Relaxed structures from a DFT study of a free-standing (001) film of 6 cation layers cut from polar orthorhombic (Pca21) ZrO2; polar axis c, 1×2 cell, with 2 × (OH⁻ added on the positive face and H⁺ added on the negative face), doped with 2 Y for Zr and 1 O vacancy per 53 Å² cell

They can include metastable forms, forms that only their symmetry keeps from distorting, and reference structures, such as a clean host or a free molecule. Many lattices were held, and may come from another functional. Learned potentials proposed many of the starting structures, and made any amorphous part.

A film (4 H, 49 O, 2 Y and 22 Zr atoms), relaxed in r2SCAN+rVV10:
77
Lattice="5.0622 0 0 0 10.5463 0 0 0 30.6" pbc="T T F"
H 1.482 1.836 6.99
O 2.096 1.191 7.372
O 2.653 4.066 7.432
H 3.411 4.69 7.395
O 4.621 5.911 8.072
O 0.537 8.549 8.157
O 0.224 3.12 8.296
O 4.346 0.483 8.66
Zr 3.493 2.35 8.683
Zr 1.123 4.831 8.736
Zr 1.117 10.384 8.764
Zr 4.014 7.639 8.885
O 2.317 6.428 9.738
O 2.721 9.108 9.754
O 2.132 1.212 9.994
O 2.634 3.764 9.986
O 0.34 4.549 10.681
O 4.67 7.143 10.681
O 0.401 9.763 10.731
O 4.486 1.987 10.811
Zr 3.671 0.125 11.122
Zr 3.584 5.276 11.214
Zr 1.453 7.995 11.153
Zr 1.255 2.685 11.298
O 2.298 6.54 12.398
O 2.771 9.165 12.38
O 2.27 1.239 12.49
O 2.675 3.91 12.507
O 4.632 0.518 13.138
O 4.612 5.794 13.108
O 0.435 8.414 13.126
O 0.364 3.177 13.195
Zr 3.668 2.312 13.741
Zr 3.724 7.622 13.71
Zr 1.335 10.237 13.71
Zr 1.289 4.994 13.771
O 2.298 1.109 15.01
O 2.71 3.745 15.025
O 2.309 6.4 14.967
O 2.736 9.025 14.971
O 4.663 1.83 15.623
O 4.662 7.109 15.61
O 0.393 9.747 15.647
O 0.358 4.483 15.653
Zr 3.719 0.052 16.242
Zr 1.338 7.935 16.244
Zr 1.334 2.687 16.279
Zr 3.645 5.299 16.277
O 2.35 1.268 17.527
O 2.283 6.547 17.49
O 2.747 9.176 17.513
O 2.666 3.909 17.572
O 4.638 5.843 18.112
O 4.684 0.525 18.192
O 0.307 3.157 18.162
O 0.373 8.491 18.244
Zr 1.426 10.313 18.702
Zr 1.246 4.929 18.828
Zr 3.667 7.609 18.766
Zr 3.68 2.312 18.93
O 2.268 6.369 19.952
O 2.19 1.088 20.054
O 2.706 3.799 20.114
O 2.608 9 20.12
O 4.616 7.093 20.62
O 4.573 1.752 20.76
O 0.265 4.537 20.762
Zr 3.513 5.383 21.282
Zr 1.308 7.816 21.295
Y 1.373 2.649 21.486
Y 3.609 10.536 21.502
O 0.466 9.527 21.892
O 2.464 6.795 22.488
O 2.849 4.011 22.755
H 1.48 0.291 22.905
O 2.165 0.99 22.883
H 2.64 4.399 23.61

A film (4 H, 49 O, 2 Y and 22 Zr atoms), relaxed in r2SCAN+rVV10:
77
Lattice="5.0622 0 0 0 10.5463 0 0 0 30.6" pbc="T T F"
H 1.379 1.954 6.977
O 1.992 1.31 7.361
O 2.549 4.187 7.43
H 3.307 4.812 7.394
O 4.516 6.029 8.066
O 0.438 8.659 8.147
O 0.12 3.242 8.29
O 4.245 0.598 8.637
Zr 3.391 2.465 8.674
Zr 1.018 4.95 8.731
Zr 1.014 10.497 8.749
Zr 3.916 7.756 8.884
O 2.216 6.542 9.739
O 2.619 9.223 9.744
O 2.028 1.324 9.985
O 2.527 3.88 9.982
O 0.234 4.67 10.681
O 4.568 7.252 10.68
O 0.293 9.872 10.711
O 4.383 2.103 10.782
Zr 3.569 0.242 11.11
Zr 1.352 8.11 11.144
Zr 3.473 5.39 11.213
Zr 1.149 2.799 11.286
O 2.193 6.659 12.402
O 2.668 9.28 12.371
O 2.166 1.361 12.487
O 2.567 4.025 12.502
O 4.536 0.646 13.097
O 4.487 5.906 13.142
O 0.327 8.521 13.101
O 0.245 3.308 13.17
Zr 3.571 2.415 13.734
Zr 3.623 7.755 13.716
Zr 1.232 10.353 13.7
Zr 1.169 5.103 13.759
O 2.212 1.22 15.028
O 2.583 3.856 15.009
O 2.187 6.51 14.97
O 2.635 9.143 14.952
O 0.253 9.832 15.536
O 4.599 1.972 15.595
O 0.258 4.613 15.685
O 4.549 7.187 15.676
Zr 3.507 5.364 16.175
Zr 1.236 8.093 16.226
Zr 3.623 0.198 16.254
Zr 1.262 2.786 16.363
O 2.705 4.063 17.545
O 2.607 9.339 17.481
O 2.311 1.423 17.595
O 2.308 6.65 17.567
O 0.264 8.584 18.023
O 4.708 0.691 18.052
O 0.321 3.406 18.197
Zr 3.592 7.839 18.726
Zr 1.301 10.37 18.852
Zr 3.757 2.365 18.972
Zr 1.41 5.049 18.966
O 4.681 6.11 19.014
O 2.693 9.105 20.008
O 2.284 1.156 20.129
O 2.841 3.896 20.07
O 2.365 6.583 20.267
O 0.249 9.569 20.545
O 4.693 1.851 20.745
O 0.531 4.522 20.824
Zr 3.93 5.476 21.169
Zr 1.352 8.109 21.403
Y 1.537 2.726 21.525
Y 3.574 10.537 21.528
O 4.769 7.063 21.969
O 2.929 4.424 22.673
O 2.303 9.083 22.704
O 2.428 1.357 23.024
H 2.086 0.679 23.617
H 3.039 4.507 23.623

A film (4 H, 49 O, 2 Y and 22 Zr atoms), relaxed in r2SCAN+rVV10:
77
Lattice="5.0622 0 0 0 10.5463 0 0 0 30.6" pbc="T T F"
H 1.55 1.925 6.978
O 2.164 1.28 7.358
O 2.725 4.155 7.422
H 3.482 4.779 7.385
O 4.691 6.003 8.062
O 0.613 8.636 8.143
O 0.294 3.211 8.281
O 4.416 0.569 8.637
Zr 3.564 2.437 8.671
Zr 1.193 4.92 8.723
Zr 1.186 10.473 8.75
Zr 4.09 7.731 8.876
O 2.389 6.518 9.73
O 2.792 9.196 9.744
O 2.202 1.298 9.981
O 2.702 3.852 9.975
O 0.406 4.636 10.663
O 4.743 7.236 10.673
O 0.467 9.846 10.719
O 4.555 2.071 10.787
Zr 3.737 0.211 11.113
Zr 1.53 8.084 11.142
Zr 3.651 5.365 11.201
Zr 1.319 2.772 11.279
O 2.369 6.63 12.391
O 2.839 9.255 12.372
O 2.331 1.328 12.475
O 2.739 4.001 12.499
O 4.694 0.605 13.116
O 4.691 5.891 13.074
O 0.519 8.5 13.14
O 0.421 3.268 13.172
Zr 3.717 2.407 13.737
Zr 3.815 7.702 13.69
Zr 1.389 10.344 13.706
Zr 1.349 5.071 13.76
O 2.337 1.196 14.991
O 2.754 3.838 15.035
O 2.406 6.478 14.957
O 2.814 9.112 14.95
O 4.711 1.902 15.563
O 0.375 4.595 15.611
O 4.741 7.201 15.612
O 0.442 9.797 15.7
Zr 1.471 7.981 16.139
Zr 3.749 0.151 16.241
Zr 1.353 2.805 16.264
Zr 3.7 5.404 16.351
O 2.369 1.405 17.494
O 2.276 6.68 17.507
O 2.659 4.039 17.598
O 2.675 9.255 17.556
O 4.705 0.645 18.05
O 0.261 3.297 18.059
O 4.655 6.028 18.174
Zr 1.388 10.441 18.718
Zr 3.666 2.439 18.863
Zr 1.205 4.974 18.968
Zr 3.561 7.661 18.951
O 0.295 8.714 19.007
O 2.256 1.17 20.014
O 2.127 6.511 20.049
O 2.675 3.772 20.13
O 2.608 9.197 20.255
O 4.69 1.664 20.575
O 0.27 4.47 20.739
O 4.437 7.132 20.811
Zr 1.034 8.093 21.151
Zr 3.603 0.18 21.407
Y 1.388 2.606 21.534
Y 3.425 5.344 21.518
O 0.194 9.677 21.952
O 2.642 1.14 22.713
O 2.047 7.045 22.655
O 2.548 3.971 23.021
H 2.885 3.299 23.622
H 1.941 7.133 23.604

A film (4 H, 49 O, 2 Y and 22 Zr atoms), relaxed in r2SCAN+rVV10:
77
Lattice="5.0622 0 0 0 10.5463 0 0 0 30.7" pbc="T T F"
H 1.49 2.016 7.019
O 2.103 1.373 7.405
H 3.415 4.871 7.425
O 2.657 4.248 7.462
O 4.628 6.093 8.104
O 0.544 8.733 8.19
O 0.228 3.303 8.328
O 4.352 0.666 8.694
Zr 3.498 2.532 8.715
Zr 1.122 0.02 8.799
Zr 1.13 5.012 8.769
Zr 4.02 7.821 8.915
O 2.324 6.61 9.77
O 2.729 9.292 9.789
O 2.139 1.394 10.03
O 2.64 3.945 10.015
O 0.348 4.727 10.716
O 4.679 7.326 10.708
O 4.494 2.168 10.85
O 0.408 9.95 10.765
Zr 3.676 0.308 11.159
Zr 3.593 5.458 11.242
Zr 1.461 8.18 11.185
Zr 1.263 2.863 11.334
O 2.308 6.724 12.432
O 2.78 9.348 12.415
O 2.278 1.422 12.529
O 2.683 4.089 12.529
O 4.621 5.973 13.133
O 0.44 8.599 13.138
O 4.638 0.706 13.185
O 0.379 3.347 13.251
Zr 3.74 7.802 13.739
Zr 1.33 10.413 13.744
Zr 3.67 2.497 13.784
Zr 1.312 5.183 13.799
O 2.295 1.279 15.047
O 2.727 3.938 15.03
O 2.328 6.589 15.013
O 2.738 9.21 15.007
O 4.703 7.293 15.604
O 4.618 2.01 15.747
O 0.376 4.661 15.66
O 0.375 9.934 15.677
Zr 3.676 0.178 16.296
Zr 1.324 2.861 16.272
Zr 3.698 5.53 16.281
Zr 1.371 8.131 16.321
O 2.707 4.091 17.521
O 2.296 1.438 17.576
O 2.362 6.732 17.575
O 2.746 9.361 17.555
O 4.725 6.006 18.125
O 0.367 3.346 18.16
O 0.386 8.667 18.178
O 4.642 0.753 18.478
Zr 3.646 2.593 18.713
Zr 1.361 5.171 18.85
Zr 1.395 10.396 18.862
Zr 3.779 7.724 18.953
O 2.791 3.903 20.025
O 2.31 6.529 20.115
O 2.825 9.251 20.068
O 2.389 1.356 20.197
O 0.387 4.534 20.64
O 0.481 9.933 20.735
O 4.663 7.272 20.792
Zr 3.845 0.212 21.19
Zr 1.42 2.96 21.346
Y 3.605 5.368 21.534
Y 1.503 8.081 21.475
O 4.727 1.931 21.602
O 2.359 3.848 22.721
O 2.874 9.81 22.737
O 2.396 6.729 23.001
H 2.038 6.042 23.573
H 3.029 9.747 23.681

A film (4 H, 49 O, 2 Y and 22 Zr atoms), relaxed in r2SCAN+rVV10:
77
Lattice="5.0622 0 0 0 10.5463 0 0 0 30.7" pbc="T T F"
H 1.514 2.027 7.017
O 2.126 1.384 7.405
H 3.438 4.883 7.427
O 2.68 4.259 7.464
O 4.651 6.104 8.106
O 0.566 8.744 8.185
O 0.251 3.315 8.328
O 4.375 0.677 8.695
Zr 3.522 2.543 8.715
Zr 1.146 0.03 8.797
Zr 1.153 5.023 8.77
Zr 4.045 7.832 8.917
O 2.347 6.621 9.771
O 2.751 9.302 9.787
O 2.162 1.404 10.031
O 2.663 3.956 10.016
O 0.372 4.738 10.718
O 4.702 7.334 10.711
O 4.517 2.18 10.85
O 0.429 9.955 10.761
Zr 3.7 0.318 11.158
Zr 3.615 5.467 11.243
Zr 1.484 8.189 11.184
Zr 1.287 2.874 11.335
O 2.33 6.732 12.432
O 2.802 9.358 12.414
O 2.301 1.431 12.531
O 2.707 4.1 12.53
O 4.642 5.981 13.14
O 0.465 8.609 13.144
O 4.664 0.714 13.176
O 0.402 3.362 13.249
Zr 3.761 7.814 13.739
Zr 1.358 10.425 13.746
Zr 3.7 2.502 13.784
Zr 1.332 5.191 13.8
O 2.751 3.946 15.032
O 2.347 6.597 15.007
O 2.76 9.219 15.004
O 2.324 1.292 15.052
O 4.714 7.299 15.61
O 4.662 2.022 15.72
O 0.409 4.675 15.686
O 0.4 9.942 15.68
Zr 3.707 0.205 16.309
Zr 1.367 2.865 16.286
Zr 3.713 5.523 16.278
Zr 1.385 8.141 16.298
O 2.75 4.089 17.535
O 2.32 1.454 17.587
O 2.356 6.734 17.557
O 2.744 9.36 17.551
O 4.705 6.022 18.136
O 0.399 3.349 18.198
O 0.391 8.655 18.192
O 4.634 0.723 18.339
Zr 3.707 2.577 18.796
Zr 1.367 5.203 18.808
Zr 1.374 10.42 18.815
Zr 3.761 7.742 18.926
O 2.748 3.952 20.009
O 2.28 6.574 20.091
O 2.798 9.288 20.059
O 2.277 1.343 20.159
O 0.375 4.655 20.65
O 0.434 9.975 20.743
O 4.598 7.326 20.813
O 4.597 2.044 20.965
Zr 3.769 0.209 21.132
Zr 1.371 3.009 21.219
Y 1.444 8.101 21.446
Y 3.553 5.4 21.522
O 2.319 3.776 22.676
O 2.837 9.909 22.755
O 2.325 6.749 22.988
H 1.952 6.084 23.576
H 3.022 9.763 23.683

A film (4 H, 49 O, 2 Y and 22 Zr atoms), relaxed in r2SCAN+rVV10:
77
Lattice="5.0622 0 0 0 10.5463 0 0 0 30.8" pbc="T T F"
H 1.653 1.962 6.999
O 2.256 1.324 7.408
H 3.553 4.837 7.432
O 2.795 4.213 7.474
O 4.766 6.063 8.083
O 0.683 8.698 8.247
O 0.37 3.265 8.34
O 4.489 0.623 8.733
Zr 3.635 2.506 8.733
Zr 1.269 -0.001 8.819
Zr 1.26 4.983 8.771
Zr 4.142 7.775 8.916
O 2.452 6.578 9.781
O 2.87 9.26 9.796
O 2.273 1.379 10.026
O 2.771 3.924 10.031
O 0.462 4.71 10.707
O 4.803 7.306 10.712
O 4.628 2.135 10.838
O 0.588 9.951 10.83
Zr 3.829 0.275 11.145
Zr 1.584 8.132 11.188
Zr 1.379 2.863 11.334
Zr 3.711 5.431 11.286
O 2.412 6.705 12.443
O 2.918 9.307 12.411
O 2.432 1.395 12.485
O 2.782 4.068 12.558
O 4.731 5.972 13.143
O 4.747 0.641 13.233
O 0.446 3.317 13.22
O 0.527 8.601 13.216
Zr 1.515 10.427 13.616
Zr 3.759 2.454 13.838
Zr 1.405 5.134 13.849
Zr 3.826 7.757 13.789
O 2.194 1.255 15.015
O 2.405 6.555 15.026
O 2.645 9.17 15.046
O 2.768 3.824 15.076
O 4.657 1.954 15.695
O 0.493 4.651 15.656
O 4.757 7.398 15.665
Zr 1.315 2.831 16.258
Zr 1.467 7.984 16.333
Y 3.64 0.142 16.48
Y 3.715 5.414 16.479
O 0.518 9.712 16.906
O 2.165 1.444 17.658
O 2.472 4.011 17.733
O 2.097 6.647 17.777
O 2.701 9.14 17.971
O 0.007 3.552 18.15
O 4.54 0.878 18.53
O 4.602 6.327 18.497
Zr 1.175 10.403 18.817
Zr 3.472 2.532 18.909
Zr 1.106 5.097 18.945
Zr 3.367 7.698 19.308
O 4.865 9.172 19.932
O 2.14 1.261 20.188
O 2.433 3.871 20.227
O 1.984 6.463 20.348
O 2.277 9.175 20.619
O 5.033 4.362 20.979
O 4.616 1.722 21.117
O 4.302 6.997 21.236
Zr 3.653 0.023 21.393
Zr 1.3 2.705 21.525
Zr 3.244 5.231 21.599
Zr 0.796 8.11 21.643
O 4.824 9.512 22.602
O 2.245 1.005 22.714
O 2.325 3.923 22.792
O 1.982 6.851 22.899
H 2.455 1.173 23.637
H 1.788 6.584 23.801

A film (4 H, 49 O, 2 Y and 22 Zr atoms), relaxed in r2SCAN+rVV10:
77
Lattice="5.0622 0 0 0 10.5463 0 0 0 30.7" pbc="T T F"
H 1.677 2.033 6.988
O 2.281 1.394 7.393
H 3.578 4.903 7.418
O 2.821 4.279 7.46
O 4.794 6.128 8.072
O 0.713 8.761 8.228
O 0.395 3.333 8.322
O 4.516 0.688 8.709
Zr 3.663 2.57 8.717
Zr 1.296 0.063 8.8
Zr 1.287 5.048 8.758
Zr 4.171 7.84 8.904
O 2.481 6.642 9.76
O 2.899 9.324 9.786
O 2.3 1.441 10.015
O 2.797 3.986 10.016
O 0.492 4.772 10.698
O 4.832 7.365 10.7
O 4.657 2.2 10.817
O 0.61 10.011 10.798
Zr 3.86 0.341 11.128
Zr 1.607 8.2 11.173
Zr 1.408 2.924 11.324
Zr 3.736 5.49 11.267
O 2.441 6.768 12.413
O 2.944 9.377 12.408
O 2.462 1.459 12.485
O 2.81 4.131 12.54
O 4.753 6.035 13.146
O 4.791 0.703 13.189
O 0.471 3.381 13.213
O 0.557 8.672 13.185
Zr 1.546 10.491 13.612
Zr 3.8 2.497 13.832
Zr 1.44 5.196 13.83
Zr 3.844 7.831 13.762
O 2.242 1.299 15.038
O 2.81 3.864 15.047
O 2.423 6.639 14.979
O 2.649 9.25 15.08
O 4.789 7.491 15.609
O 4.714 1.968 15.674
O 0.584 4.718 15.675
Zr 1.362 2.846 16.264
Zr 1.463 8.089 16.34
Y 3.759 5.487 16.363
Y 3.652 0.214 16.583
O 0.495 9.723 17.065
O 2.186 1.517 17.744
O 2.591 4.079 17.685
O 2.18 6.707 17.683
O 0.06 3.608 18.053
O 2.704 9.212 18.09
O 4.666 6.4 18.33
O 4.647 1.027 18.549
Zr 1.168 5.164 18.712
Zr 3.544 2.658 18.965
Zr 1.153 10.463 19.004
Zr 3.395 7.664 19.262
O 4.904 8.96 19.953
O 2.081 3.816 20.147
O 2.502 1.207 20.275
O 2.008 6.365 20.251
O 2.307 8.999 20.751
O 4.549 3.562 20.92
O 4.427 6.537 21.113
O 0.144 0.816 21.156
Zr 1.27 2.448 21.49
Zr 3.09 5.013 21.532
Zr 0.776 7.837 21.603
Zr 3.653 10.3 21.607
O 4.72 9.011 22.712
O 2.12 3.765 22.757
O 2.034 6.583 22.827
O 2.463 0.967 22.862
H 2.703 1.345 23.712
H 1.807 6.27 23.707

A film (4 H, 49 O, 2 Y and 22 Zr atoms), relaxed in r2SCAN+rVV10:
77
Lattice="5.0622 0 0 0 10.5463 0 0 0 30.6" pbc="T T F"
H 1.589 1.961 6.98
O 2.192 1.329 7.396
H 3.489 4.854 7.437
O 2.732 4.229 7.47
O 4.694 6.073 8.107
O 0.617 8.701 8.266
O 0.316 3.287 8.363
O 4.438 0.646 8.707
Zr 3.577 2.511 8.72
Zr 1.208 0.008 8.82
Zr 1.201 5.006 8.774
Zr 4.072 7.794 8.938
O 2.383 6.593 9.791
O 2.801 9.28 9.779
O 2.221 1.396 10.006
O 2.728 3.944 10.023
O 0.421 4.745 10.733
O 4.72 7.309 10.74
O 4.584 2.15 10.849
O 0.52 9.965 10.847
Zr 3.747 0.295 11.175
Zr 1.518 8.149 11.195
Zr 1.336 2.877 11.313
Zr 3.655 5.434 11.269
O 2.362 1.491 12.449
O 2.899 9.236 12.367
O 2.338 6.671 12.457
O 2.748 4.086 12.56
O 4.519 0.642 13.231
O 4.658 5.934 13.216
O 0.466 8.499 13.204
O 0.451 3.341 13.27
Y 1.43 10.462 13.648
Zr 3.775 7.778 13.73
Zr 3.736 2.462 13.799
Zr 1.371 5.153 13.816
O 2.332 1.372 15.074
O 2.806 3.95 15.1
O 2.412 6.538 15.063
O 2.686 9.118 15.073
O 4.788 1.934 15.67
O 0.439 4.668 15.776
O 4.748 7.375 15.768
Y 3.711 0.103 16.34
Zr 1.418 2.792 16.273
Zr 3.723 5.472 16.324
Zr 1.487 8.045 16.379
O 0.66 9.917 16.938
O 2.737 4.052 17.648
O 2.229 6.612 17.649
O 2.495 1.399 17.73
O 2.891 9.11 17.873
O 0.324 3.204 18.144
O 4.628 6.03 18.269
Zr 1.218 4.995 18.816
Zr 1.434 10.35 18.907
Zr 3.656 2.578 18.98
Zr 3.596 7.623 19.13
O 0.357 8.596 19.361
O 4.73 0.787 19.52
O 2.486 3.827 20.146
O 2.155 6.366 20.17
O 2.283 1.306 20.286
O 2.61 9.19 20.48
O 5.042 4.169 20.648
O 4.496 6.879 21.052
Zr 1.051 8.004 21.348
Zr 3.822 0.272 21.46
Zr 3.363 5.193 21.452
Zr 1.378 2.677 21.621
O 4.714 1.896 22.115
O 0.054 9.474 22.159
O 2.38 4 22.727
O 2.201 6.816 22.702
O 2.325 0.997 22.814
H 2.72 1.349 23.62
H 1.93 6.5 23.568

A film (4 H, 49 O, 2 Y and 22 Zr atoms), relaxed in r2SCAN+rVV10:
77
Lattice="5.0622 0 0 0 10.5463 0 0 0 31.2" pbc="T T F"
H 1.902 1.569 7.016
O 2.187 1.303 7.896
H 3.246 5.039 7.908
O 2.497 4.439 8.079
O 0.039 9.172 8.175
O 4.879 6.318 8.425
O 0.014 3.535 8.725
Zr 3.363 2.694 9.126
Zr 1.077 10.465 9.179
Zr 0.986 5.11 9.495
Zr 4.158 7.863 9.451
O 4.596 1.096 9.717
O 2.572 9.244 10.047
O 2.578 6.578 10.34
O 2.237 1.372 10.544
O 2.637 3.892 10.627
O 0.075 9.279 10.75
O 0.024 6.718 10.969
O 0.182 4.148 11.311
Zr 3.728 0.204 11.498
Zr 1.509 8.056 11.721
Zr 3.66 5.372 11.888
Zr 1.438 2.702 12.055
O 0.314 0.963 12.399
O 2.859 9.317 12.708
O 2.302 6.576 12.984
O 2.775 1.354 13.1
O 2.738 3.962 13.18
O 0.51 8.693 13.404
O 4.729 5.885 13.677
O 0.459 3.175 13.975
Zr 1.345 10.519 14.111
Y 3.746 7.863 14.336
Zr 1.37 5.117 14.438
Zr 3.77 2.399 14.652
O 4.6 0.295 14.851
O 2.098 1.36 15.612
O 2.321 9.203 15.556
O 2.763 3.925 15.712
O 2.344 6.512 15.673
O 0.371 4.689 16.349
O 4.669 7.45 16.42
O 4.543 2.121 16.66
Y 3.676 0.039 16.873
Zr 1.333 2.822 16.95
Zr 3.667 5.509 16.971
Zr 1.405 8.086 17.033
O 0.567 9.89 17.638
O 2.677 4.07 18.228
O 2.371 1.378 18.267
O 2.233 6.635 18.272
O 2.864 9.121 18.435
O 0.352 3.282 18.922
O 4.635 6.048 18.901
Zr 3.607 2.521 19.451
Zr 1.249 5.076 19.527
Zr 1.406 10.37 19.505
Zr 3.623 7.693 19.739
O 4.663 0.752 20.009
O 0.418 8.575 19.959
O 2.72 3.892 20.746
O 2.268 1.385 20.841
O 2.238 6.452 20.81
O 2.655 9.263 21.061
O 0.263 4.478 21.445
O 4.509 7.048 21.717
Zr 3.861 0.358 22.003
Zr 1.116 8.071 21.977
Zr 3.5 5.287 22.095
Zr 1.501 2.816 22.207
O 4.781 2.029 22.483
O 0.158 9.633 22.693
O 2.245 6.892 23.347
O 2.426 1.137 23.404
O 2.55 4.082 23.363
H 2.86 1.518 24.175
H 1.951 6.522 24.184

A film (4 H, 49 O, 2 Y and 22 Zr atoms), relaxed in r2SCAN+rVV10:
77
Lattice="5.0622 0 0 0 10.5463 0 0 0 30.6" pbc="T T F"
H 1.65 2 6.989
O 2.254 1.36 7.393
H 3.55 4.874 7.432
O 2.793 4.249 7.472
O 4.761 6.091 8.08
O 0.675 8.727 8.232
O 0.368 3.3 8.323
O 4.49 0.659 8.719
Zr 3.634 2.541 8.722
Zr 1.269 0.029 8.799
Zr 1.254 5.013 8.768
Zr 4.139 7.805 8.91
O 2.445 6.611 9.776
O 2.865 9.291 9.764
O 2.269 1.409 10.012
O 2.769 3.956 10.028
O 0.459 4.743 10.707
O 4.792 7.336 10.714
O 4.633 2.175 10.815
O 0.581 9.971 10.807
Zr 3.833 0.315 11.124
Zr 1.581 8.16 11.163
Zr 1.385 2.891 11.327
Zr 3.706 5.461 11.289
O 2.385 6.732 12.437
O 2.897 9.343 12.366
O 2.443 1.436 12.475
O 2.78 4.102 12.562
O 4.756 0.682 13.184
O 0.456 3.352 13.214
O 4.714 5.991 13.16
O 0.499 8.642 13.247
Zr 1.53 10.454 13.588
Zr 3.79 2.476 13.844
Zr 1.386 5.156 13.834
Zr 3.788 7.797 13.796
O 2.258 1.297 15.005
O 2.394 6.502 15.014
O 2.656 9.244 14.968
O 2.79 3.898 15.098
O 4.753 1.959 15.631
O 0.441 4.668 15.745
O 4.58 7.395 15.689
Zr 1.419 2.763 16.315
Zr 3.711 5.5 16.328
Y 3.686 0.115 16.397
Y 1.41 8.084 16.447
O 0.615 10.12 17.107
O 2.772 4.051 17.642
O 2.322 6.561 17.688
O 2.548 1.44 17.756
O 2.918 9.156 17.961
O 0.317 3.23 18.085
O 4.71 6.126 18.195
Zr 1.26 5.03 18.726
Zr 1.448 10.397 18.983
Zr 3.693 2.652 19.113
Zr 3.58 7.619 19.178
O 0.323 8.636 19.439
O 4.898 0.953 19.808
O 2.266 3.82 20.126
O 2.103 6.355 20.179
O 2.431 1.323 20.312
O 4.762 3.912 20.648
O 2.599 9.144 20.576
O 4.477 6.753 21.047
Zr 1 7.946 21.372
Zr 3.209 5.107 21.472
Zr 3.787 0.235 21.611
Zr 1.228 2.522 21.63
O 0.072 9.416 22.282
O 4.646 1.785 22.423
O 2.198 3.887 22.683
O 2.144 6.726 22.72
O 2.129 0.771 22.785
H 1.401 0.142 22.937
H 1.894 6.467 23.611

A film (4 H, 49 O, 2 Y and 22 Zr atoms), relaxed in r2SCAN+rVV10:
77
Lattice="5.0622 0 0 0 10.5463 0 0 0 31" pbc="T T F"
H 4.507 6.27 6.989
O 2.093 1.725 7.933
H 1.368 2.402 7.892
O 4.616 6.502 7.913
O 1.832 8.95 8.14
O 0.112 3.472 8.4
O 4.444 0.375 8.611
Y 3.803 8.28 9.049
Zr 3.795 2.297 9.109
Zr 1.33 10.537 9.093
Y 0.973 5.332 9.262
O 2.707 3.927 10.172
O 2.464 6.699 10.224
O 2.356 1.281 10.469
O 2.617 9.349 10.529
O 4.935 6.96 10.636
O 0.153 9.603 10.728
O 4.789 1.845 10.957
O 0.299 4.487 11.156
Zr 3.626 5.478 11.536
Zr 1.42 2.813 11.614
Zr 1.361 8.067 11.555
Zr 3.711 0.161 11.676
O 2.322 6.646 12.841
O 2.341 1.386 12.95
O 2.752 4.024 12.85
O 2.73 9.279 12.983
O 4.688 5.982 13.429
O 0.327 8.6 13.398
O 4.719 0.67 13.51
O 0.409 3.279 13.586
Zr 1.319 5.089 14.121
Zr 3.719 2.457 14.181
Zr 3.707 7.723 14.152
Zr 1.359 10.353 14.192
O 2.724 3.859 15.43
O 2.328 6.468 15.412
O 2.336 1.204 15.469
O 2.74 9.107 15.523
O 4.682 1.917 16.045
O 4.714 7.165 15.964
O 0.354 9.827 16.003
O 0.357 4.58 16.068
Zr 3.707 0.13 16.718
Zr 1.343 2.786 16.682
Zr 3.678 5.438 16.702
Zr 1.333 8.022 16.696
O 2.329 1.398 17.982
O 2.71 4.025 17.974
O 2.327 6.679 17.992
O 2.733 9.315 18.153
O 0.299 8.542 18.403
O 4.727 0.732 18.505
O 0.33 3.32 18.588
O 4.645 6.006 18.63
Zr 3.688 2.424 19.211
Zr 1.296 5.122 19.2
Zr 1.293 10.337 19.24
Zr 3.723 7.786 19.398
O 2.305 1.21 20.516
O 2.637 3.817 20.456
O 2.242 6.409 20.514
O 4.926 9.52 20.554
O 2.413 9.146 20.894
O 0.163 4.395 21.239
O 4.734 1.713 21.254
O 4.582 7.047 21.261
Zr 3.739 0.057 21.821
Zr 1.437 2.778 21.76
Zr 3.418 5.289 21.77
Zr 0.9 8.235 21.984
O 2.476 4.012 22.991
O 2.25 1.114 23.061
O 2.217 6.927 23.083
O 4.864 9.466 23.091
H 2.312 1.245 24.011
H 2.105 6.665 24.001

A film (4 H, 49 O, 2 Y and 22 Zr atoms), relaxed in r2SCAN+rVV10:
77
Lattice="5.0622 0 0 0 10.5463 0 0 0 30.5" pbc="T T F"
H 3.467 0.201 7.006
O 2.902 0.918 7.338
O 2.833 4.751 7.326
H 3.554 5.417 7.356
O 4.824 9.37 7.676
O 0.629 3.26 8.036
O 4.828 6.396 8.098
Y 3.581 2.792 8.353
Y 1.101 0.271 8.611
Zr 1.197 5.095 8.593
Zr 4.077 8.111 8.945
O 2.341 6.722 9.707
O 2.553 9.378 9.7
O 2.398 1.501 9.916
O 2.631 4.059 9.908
O 4.89 1.696 10.128
O 0.079 9.593 10.297
O 0.229 4.567 10.481
O 4.706 7.214 10.744
Zr 3.632 0.297 11.048
Zr 1.304 2.855 11.072
Zr 3.593 5.486 11.109
Zr 1.424 8.145 11.112
O 2.722 9.339 12.339
O 2.298 1.426 12.4
O 2.682 4.05 12.412
O 2.258 6.676 12.373
O 4.702 0.747 12.869
O 0.319 3.336 12.987
O 0.389 8.635 13.037
O 4.604 5.932 13.08
Zr 3.72 7.754 13.627
Zr 1.323 10.424 13.646
Zr 3.661 2.506 13.657
Zr 1.294 5.12 13.667
O 2.317 1.253 14.939
O 2.305 6.529 14.92
O 2.748 9.173 14.943
O 2.684 3.891 14.95
O 4.676 1.962 15.482
O 4.682 7.235 15.486
O 0.365 9.914 15.499
O 0.336 4.615 15.591
Zr 3.694 0.182 16.185
Zr 1.316 2.821 16.197
Zr 3.656 5.496 16.198
Zr 1.327 8.091 16.152
O 2.329 1.444 17.462
O 2.696 4.077 17.476
O 2.302 6.737 17.48
O 2.721 9.365 17.602
O 0.291 8.592 17.879
O 4.721 0.794 17.97
O 0.319 3.363 18.093
O 4.62 6.052 18.123
Zr 3.672 2.475 18.71
Zr 1.28 5.179 18.688
Zr 1.277 10.381 18.704
Zr 3.709 7.838 18.868
O 2.616 3.871 19.948
O 2.28 1.259 19.995
O 2.215 6.464 20.006
O 4.911 9.578 20.024
O 2.4 9.194 20.353
O 4.709 1.766 20.733
O 0.139 4.447 20.736
O 4.561 7.101 20.734
Zr 1.415 2.83 21.246
Zr 3.72 0.104 21.296
Zr 3.396 5.342 21.261
Zr 0.886 8.282 21.449
O 2.233 1.162 22.541
O 2.454 4.063 22.479
O 2.199 6.988 22.567
O 4.848 9.511 22.559
H 2.299 1.295 23.49
H 2.101 6.756 23.494
